Crystal & Case & Theory & Remark & Initial-state ΔBE(Zn 1s) vs. the Zn mean in the defect-free film [eV] & Change in the atom's initial-state Zn 1s binding energy on introducing the defect [eV] \\
\hline
amorphous InGaZnO_x (In/Ga/Zn molar ratio 1/1/2) & Zn atom (bonded to 4 O; 3.65 Å from the defect) at an O vacancy with one H 2.4 Å away (charge -1; as H on metal; the missing O was bonded to 1 In, 1 Ga and 2 Zn; the metals nearest to the vacant site are Zn at 1.5 Å, Zn at 1.6 Å, In at 2.0 Å, Ga at 3.0 Å and Ga at 3.6 Å) & r²SCAN & not checked against measurements; a learned potential made the glass; it may ionize in a larger cell; metals trap two of the electrons, and in HSE06 such forms are almost never as stable as charge +1; includes a lasting rearrangement of the glass; without the cell's charged background, about 0.2 eV higher per unit of positive charge; with the core hole its sign may differ & -0.41 & 0.07 \\
amorphous In-Zn oxide (In:Zn = 1:2) & Zn atom (neighbours O at 1.83, 1.88 and 1.99 Å; nearest metal Zn at 2.88 Å; 2.19 Å from the defect) at an O vacancy (charge +2; the missing O was bonded to 2 In and 1 Zn; nearest metals In at 2.1 Å, Zn at 2.2 Å, In at 2.3 Å, Zn at 2.6 Å and Zn at 3.2 Å) & r²SCAN & not checked against measurements; a learned potential made the glass; without the cell's charged background, about 0.2 eV higher per unit of positive charge; with the core hole its sign may differ & 1.33 & 1.20 \\
amorphous In-Zn mixed oxide with a molar In-to-Zn ratio of 1:3 & Zn atom (bonded to 4 O; 2.87 Å from the defect) (the higher in shift of 2 such) at an O vacancy (charge +2; the missing O was bonded to 2 In and 2 Zn; nearest metals In at 2.4 Å, In at 2.5 Å, Zn at 2.5 Å, Zn at 2.9 Å and Zn at 2.9 Å) & r²SCAN & not checked against measurements; a learned potential made the glass; without the cell's charged background, about 0.2 eV higher per unit of positive charge; with the core hole its sign may differ & 0.61 & 0.23 \\
amorphous Ga-Zn oxide (Ga:Zn = 2:1) & Zn atom (bonded to 4 O; to 5 O without the defect; 2.33 Å from the defect) at an O vacancy (charge 0; the missing O was bonded to 2 Ga and 2 Zn; nearest metals Zn at 2.1 Å, Ga at 2.2 Å, Ga at 2.2 Å, Zn at 2.3 Å and Ga at 3.5 Å) & r²SCAN & not checked against measurements; a learned potential made the glass; with the core hole its sign may differ & 0.44 & 0.32 \\
amorphous Ga-Zn mixed oxide with a molar Ga-to-Zn ratio of 1:5 & Zn atom (bonded to 4 O; 3.56 Å from the defect) at interstitial H (charge -1; as H on metal; nearest metals Zn at 1.6 Å, Zn at 1.7 Å, Zn at 2.7 Å, Zn at 2.9 Å and Zn at 3.0 Å) & r²SCAN & not checked against measurements; a learned potential made the glass; usually not the lowest form at this charge; includes a lasting rearrangement of the glass; without the cell's charged background, about 0.2 eV higher per unit of positive charge; with the core hole its sign may differ & -0.16 & -0.43 \\
amorphous Ga-Zn mixed oxide with a molar Ga-to-Zn ratio of 1:2 & Zn atom (bonded to 4 O and 1 H; to 4 O without the defect; 1.90 Å from the defect) at interstitial H (charge -1; as H on metal; nearest metals Zn at 1.7 Å, Zn at 1.8 Å, Zn at 1.9 Å, Zn at 2.6 Å and Zn at 3.3 Å) & r²SCAN & not checked against measurements; a learned potential made the glass; usually not the lowest form at this charge; without the cell's charged background, about 0.2 eV higher per unit of positive charge; with the core hole its sign may differ & 0.03 & 0.22 \\
amorphous In-Zn mixed oxide with a molar In-to-Zn ratio of 1:5 & Zn atom (bonded to 4 O; 3.10 Å from the defect) at interstitial H (charge -1; as a hydroxyl; nearest metals Zn at 2.4 Å, Zn at 2.4 Å, In at 2.6 Å, Zn at 2.7 Å and In at 2.9 Å) & r²SCAN & not checked against measurements; a learned potential made the glass; it may ionize in a larger cell; metals trap two of the electrons, and in HSE06 such forms are almost never as stable as charge +1; without the cell's charged background, about 0.2 eV higher per unit of positive charge; with the core hole its sign may differ & -0.30 & -0.38 \\
amorphous InGaZnO_x (In/Ga/Zn molar ratio 1/3/6) & Zn atom (bonded to 4 O; 2.34 Å from the defect) at an O vacancy holding one H (charge -1; as H on metal; the missing O was bonded to 1 In, 1 Ga and 2 Zn; nearest metals Zn at 1.5 Å, Ga at 1.7 Å, Zn at 2.0 Å, In at 2.6 Å and Ga at 3.5 Å) & r²SCAN & not checked against measurements; a learned potential made the glass; metals trap two of the electrons, and in HSE06 such forms are almost never as stable as charge +1; without the cell's charged background, about 0.2 eV higher per unit of positive charge; with the core hole its sign may differ & 0.07 & -0.07 \\
amorphous InGaZnO_x (In/Ga/Zn molar ratio 5/1/3) & Zn atom (neighbours O at 1.92, 1.95 and 1.98 Å; H at 1.77 Å; nearest metal In at 2.98 Å; 1.76 Å from the defect) at an O vacancy holding one H (charge -1; as H on metal; the missing O was bonded to 4 In; nearest metals In at 1.7 Å, In at 1.8 Å, In at 2.2 Å, In at 2.4 Å and Zn at 3.2 Å) & r²SCAN & not checked against measurements; a learned potential made the glass; it may ionize in a larger cell; metals trap two of the electrons, and in HSE06 such forms are almost never as stable as charge +1; without the cell's charged background, about 0.2 eV higher per unit of positive charge; with the core hole its sign may differ & 0.17 & -0.08 \\
amorphous In-Zn mixed oxide with a molar In-to-Zn ratio of 1:1 & Zn atom (bonded to 4 O; 3.39 Å from the defect) at an O vacancy with one H 3.6 Å away (charge -1; as H on metal; the missing O was bonded to 1 In and 3 Zn; the metals nearest to the vacant site are In at 2.0 Å, Zn at 2.1 Å, In at 2.4 Å, In at 2.6 Å and Zn at 3.1 Å) & r²SCAN & not checked against measurements; a learned potential made the glass; it may ionize in a larger cell; metals trap two of the electrons, and in HSE06 such forms are almost never as stable as charge +1; without the cell's charged background, about 0.2 eV higher per unit of positive charge; with the core hole its sign may differ & 0.18 & 0.02 \\
InGaZnO4 quenched into the amorphous state at 270 K ps⁻¹ & Zn atom (bonded to 3 O and 1 H; to 4 O without the defect; 1.73 Å from the defect) at an O vacancy holding one H (charge -1; as H on metal; the missing O was bonded to 1 In, 1 Ga and 2 Zn; nearest metals Ga at 1.7 Å, Zn at 1.9 Å, In at 2.1 Å, Zn at 2.2 Å and Zn at 3.4 Å) & r²SCAN & not checked against measurements; a learned potential made the glass; metals trap two of the electrons, and in HSE06 such forms are almost never as stable as charge +1; without the cell's charged background, about 0.2 eV higher per unit of positive charge; with the core hole its sign may differ & 0.56 & 0.34 \\
amorphous InGaZnO_x (In/Ga/Zn molar ratio 2/1/3) & Zn atom (bonded to 4 O; to 5 O without the defect; 2.41 Å from the defect) at an O vacancy (charge 0; the missing O was bonded to 3 In and 1 Zn; nearest metals In at 2.2 Å, In at 2.3 Å, Zn at 2.4 Å, Zn at 3.2 Å and Zn at 3.2 Å) & r²SCAN & not checked against measurements; a learned potential made the glass; it may ionize in a larger cell; includes a lasting rearrangement of the glass; with the core hole its sign may differ & 0.13 & 0.21 \\
amorphous In-Zn mixed oxide with a molar In-to-Zn ratio of 2:1 & Zn atom (bonded to 5 O; 3.79 Å from the defect) at an O vacancy holding one H (charge +1; as H on metal; the missing O was bonded to 3 In and 1 Zn; nearest metals In at 2.0 Å, Zn at 2.2 Å, In at 2.2 Å, In at 2.7 Å and Zn at 3.3 Å) & r²SCAN & not checked against measurements; a learned potential made the glass; without the cell's charged background, about 0.2 eV higher per unit of positive charge; with the core hole its sign may differ & -0.23 & 0.05 \\
amorphous InGaZnO_x (In/Ga/Zn molar ratio 1/3/2) & Zn atom (bonded to 4 O; 2.82 Å from the defect) at interstitial H (charge -1; as a hydroxyl; nearest metals Zn at 2.4 Å, Zn at 2.4 Å, Zn at 2.4 Å, Ga at 2.6 Å and In at 2.7 Å) & r²SCAN & not checked against measurements; a learned potential made the glass; metals trap two of the electrons, and in HSE06 such forms are almost never as stable as charge +1; includes a lasting rearrangement of the glass; without the cell's charged background, about 0.2 eV higher per unit of positive charge; with the core hole its sign may differ & 0.05 & -0.61 \\